Calculated properties

We ran mBEEF on a sheet of CaBi2O4 (R-3m) (1 layer) and found that its mean electron mass is 1.77 electron masses.
We ran PBEsol on MgCd₃Zn₂Te₆ (No. 8) and found that its mean electron mass is 0.09 electron masses.
When Cd₄ZnSTe₄ (No. 160) is calculated with PBEsol, the mean electron mass is 0.06 electron masses.
We ran r2SCAN on TiMnPtAl (F-43m) and found that its mean electron mass is 0.94 electron masses.
When RbLiZnTe₂ (No. 119) is calculated with PBEsol (remark: doubtful: it relaxed to a cell whose proportions differ from the given one's by over 8%), the mean electron mass is 0.16 electron masses.
When Au3TaSe4 (P-43m) is calculated with EV93, the mean electron mass is 0.23 electron masses.
We ran r2SCAN on Sr₄Zn₂N₂AsP (No. 6) and found that its mean electron mass is 0.71 electron masses.
When PbSn₃S₄ (No. 6) is calculated with rev-vdW-DF2, the mean electron mass is 0.22 electron masses.
When a sheet of CdI2 (P-3m1) (4 layers) is calculated with HSE03, the mean electron mass is 0.46 electron masses.
We ran PBEsol on Ba2ZnNAs (P21/m) (remark: doubtful) and found that its mean electron mass is 0.63 electron masses.
We ran mBEEF on Th2NBiO (I-4m2) (remark: doubtful) and found that its mean electron mass is 0.27 electron masses.
We ran rMS-RPBEl on Al2SSe2 (Imm2) and found that its mean electron mass is 0.39 electron masses.